First-principles data

* luzonite Ga0.75Al0.25As (P-43m), Sr dopant on a Ga site (Sr_Ga), ordered alloy: HSE06 nearest-neighbour Sr–As distance, charge state 0 2.87 Å, off-center displacement of Sr (charge state 0) 0.52 Å, nearest-neighbour Sr–As distance, charge state -1 2.85 Å, off-center displacement of Sr (charge state -1) 0.56 Å